Simulation summary

Task: estimate the r²SCAN+rVV10 result for Zr2CTe2 (space group R-3m, No. 166).
Answer: net transport spin polarization along the majority-spin direction 0.0 %, Fermi velocity (RMS average) 4.17 10⁵ m/s, lowest plasma frequency ω_p along any direction 1.27 eV, ρ × λ 17.8 10⁻¹⁶ Ω m², best-axis ρλ product 12.7 10⁻¹⁶ Ω m² and ρλ figure of merit along the least favorable axis 89.0 10⁻¹⁶ Ω m²

Task: estimate the r²SCAN+rVV10 result for Ni8Bi8SI2 (space group Pmmn).
Answer: net transport spin polarization along the majority-spin direction 0.0 %, Fermi velocity (RMS average) 2.83 10⁵ m/s, lowest plasma frequency ω_p along any direction 0.70 eV, ρ × λ 36.3 10⁻¹⁶ Ω m², best-axis ρλ product 13.7 10⁻¹⁶ Ω m² and ρλ figure of merit along the least favorable axis 227.4 10⁻¹⁶ Ω m²

Task: estimate the DFT (r2SCAN) result for Pd2PbBi2 (space group I4/mmm).
Answer: net transport spin polarization along the majority-spin direction 0.0 %, lowest plasma frequency ω_p along any direction 5.18 eV, plasma frequency maximized over polarization directions 6.15 eV, ρ × λ 12.8 10⁻¹⁶ Ω m², best-axis ρλ product 11.9 10⁻¹⁶ Ω m² and ρλ figure of merit along the least favorable axis 15.3 10⁻¹⁶ Ω m²

Task: estimate the DFT (r2SCAN) result for ZrSb (space group P2_13, No. 198).
Answer: net transport spin polarization along the majority-spin direction 0.0 %, lowest plasma frequency ω_p along any direction 3.82 eV, plasma frequency maximized over polarization directions 3.82 eV, ρ × λ 19.0 10⁻¹⁶ Ω m², best-axis ρλ product 19.0 10⁻¹⁶ Ω m² and ρλ figure of merit along the least favorable axis 19.0 10⁻¹⁶ Ω m²